DFT results

crystal & case & theory & remark & result \\
\hline
the reaction TaH(NH3)Cp2* → TaHCp2* + NH3* on N-terminated ε-TaN(10-11) & - & rev-vdW-DF2 & this method puts whole depositions too far uphill; an adsorbate's ring lies on the surface, and has nearly left its metal & surface reaction energy ΔE, each adsorbate in its own cell -1.53 eV \\
amorphous Si3N4 with 4.3 NH2 and 4.3 NH per nm² & etch step (*N)SiF3 + HCl(g) → *NH + SiClF3(g) (HCl breaking the last Si-N back bond; once the site has reacted with 2 HF), at the Si that starts bonded to F at 1.57, F at 1.58, F at 1.59 and N at 1.68 Å, whose 1.68 Å bond breaks, 1.16 nm² cell & transition-state theory on RPBE//r2SCAN+rVV10 & r2SCAN+rVV10 missed its lab check on barriers; a higher saddle may lie on the way; its edge-sharing tetrahedra may be unusually reactive; one patch of a glass that a learned potential made; one site of one small amorphous model; the reference surface relaxed to a lower form; the surface is metastable, as it has a lower form & log10 reaction rate (s⁻¹ per free site, from gas, 1 Torr, 250 °C) -24.0; log10 reaction rate (s⁻¹ per free site, from gas, 1 Torr, 600 °C) -13.4 \\